Computed values

DD-RSH-CAM run on Ta3N5 (Cmcm), Na on Ta's site, on the 4c site with 6 N neighbours at a mean 2.08 Å (remark: this charge state isn't settled) finished: distance from the Na atom to its nearest neighbour, N (charge 0) = 2.19 Å, displacement of the Na atom from the lattice site (charge 0) = 0.10 Å, distance from the Na atom to its nearest neighbour, N (charge -4) = 2.18 Å, displacement of the Na atom from the lattice site (charge -4) = 0.01 Å
r²SCAN run on Si2CN4 (Aea2), interstitial Na (remark: this charge state isn't settled) finished: distance from the Na atom to its nearest neighbour, N (charge -1) = 2.33 Å
r²SCAN run on YAl3N4 (Cm, #8), Na in an interstitial position, alloy with ordered site occupancies finished: distance from the Na atom to its nearest neighbour, N (charge +1) = 2.31 Å
HSE run on BN (F-43m, #216), Na substitutional on B (remark: this charge state isn't settled) finished: distance from the Na atom to its nearest neighbour, N (charge +1) = 1.90 Å, displacement of the Na atom from the lattice site (charge +1) = 0.06 Å, distance from the Na atom to its nearest neighbour, N (charge 0) = 1.88 Å, displacement of the Na atom from the lattice site (charge 0) = 0.11 Å, distance from the Na atom to its nearest neighbour, N (charge -1) = 1.85 Å, displacement of the Na atom from the lattice site (charge -1) = 0.13 Å